Simulation summary

diamond cubic silicon (Fd-3m, cubic), complex of an interstitial C atom and S on a lattice site, charge +1, spin 1/2, about Cs symmetry, nucleus: Si with 1 C at 1.89 Å and 3 Si at 2.34 to 2.43 Å, 1.89 Å from the atom with the most spin by PBEsol on HSE06 geometries (remark: another electronic state than HSE06's) => net spin on the atom (in its Voronoi cell) 0.013 electrons